Calculated properties

r2SCAN+U gives RuCrF6 [R-3, rhombohedral] a per-atom electron population of the occupied Cr(3d) states of 3.9, a Cr 3d-band center vs. VBM (occupied states) of -3.61 eV, a per-atom electron population of the occupied Ru(4d) states of 6.0, a Ru 4d-band center vs. VBM (occupied states) of -2.37 eV, a per-atom electron population of the occupied F(2p) states of 5.6 and a F 2p-band center vs. VBM (occupied states) of -5.60 eV.